* CsSnFBr2 in P-1, neutral Br interstitial, 30-atom cell, from the pure elements: PBEsol (remark: doubtful: it relaxed to a cell whose proportions differ from the given one's by over 8%) defect formation enthalpy ΔHf 0.89 eV
* Ti2TaNbO8 in Cm: r2SCAN unit-cell edge length a 12.24 Å, lattice parameter b 3.939 Å, lattice parameter c 6.633 Å
* hafnium molybdate (HfMo₂O₈), neutral O vacancy defect (Vac_O) (2-fold site) in a sheet, 33-site supercell, all Δμ = 0 relative to the elemental phases: PBEsol (remark: doubtful: the cell isn't fully relaxed) defect formation enthalpy ΔHf 5.25 eV
* V-Co compound VCo₃ in P6₃/mmc, hexagonal, (0001) surface plane, d_slab = 12.0 Å: r2SCAN (remark: doubtful) DOS within ~0.2 eV of EF 0.548 states/eV per atom, electron spin polarization in an energy window around EF -85.17 %, largest single-site spin moment (m_max) 1.728 μB